First-principles data

Crystal	Space group	Case	Method	Work function [eV]
V2Ta2C3	C2/m	(001) facet, 14.9 Å thick	HSE06	3.6
SnNiMn	F-43m	(110) facet, 8.2 Å thick	r²SCAN+rVV10	4.4
V2RhGa	I4/mmm	(100) surface, 6.2 Å film	PBEsol	4.6
CoMg4	C2/c	(001) facet, 15.6 Å thick	PBEsol	3.3